Crystal  Symmetry  Case  Method  E_strain [meV atom⁻¹]  Mean in-plane normal stress in the tension-positive convention [GPa]
SiO2  P6222, hexagonal  (11-20) in-plane biaxial strain of +2%  BKS (force field)  8.104  4.706